Crystal; Space group; Case; Theory; Remark; Highest-frequency Γ mode without LO–TO splitting [cm-1]
VSi; No. 198; -; HSE; without LO-TO splitting; 481
Ba2RuRhSi2; P-4m2; -; r²SCAN; "doubtful: it relaxed to a cell whose proportions differ from the given one's by over 8%; without LO-TO splitting"; 376
MgCd3S2Te2; No. 42; -; r²SCAN; without LO-TO splitting; 317
TiW2Sn; Ama2; -; GGA-PBEsol; without LO-TO splitting; 313
GaSeCl; P21/m; on the lattice of GaSCl; r2SCAN+D3(BJ); without LO-TO splitting; 433
SnGe3Se3Te; No. 6; -; rVV10; without LO-TO splitting; 204
HfZr2; No. 191; -1.5% (0001) biaxial strain, out-of-plane dimension fixed; r²SCAN; without LO-TO splitting; 170
Mg2LaTaO6; No. 148; -; GAM; without LO-TO splitting; 728
NiCu; No. 221; cell parameters taken from PdCu; r²SCAN; without LO-TO splitting; 185
AgSn2; No. 225; biaxial ε∥ = +0.8%, (111) plane; vdW-DF; without LO-TO splitting; 108
Ti2PdZn; I4/mmm; -; HSE; without LO-TO splitting; 280
Mg4AlSn; P4/mmm; -; PET-MAD-S 1.6 (machine-learned potential); without LO-TO splitting; 269